Calculated properties

With r2SCAN, we obtain for Pt3Ni4Ge4 in P3m1 (+1.6% uniaxial strain along [0001]) a volume of 14.3 Å³/atom.
With WC, we obtain for Mg1 Pt2 in Fd-3m a volume of 17.2 Å³/atom.